Simulation summary

- InGaZnO<sub>4</sub> in a low-density amorphous state at 5.24 g/cm³, O atom (bonded to 2 In, 1 Ga and 1 Zn at 1.91 to 2.16 Å), no defects, quench #6: r2SCAN with semicore states (remark: such values missed their lab check; a learned potential made the glass) NQCC C_Q for ¹⁷O -2.09 MHz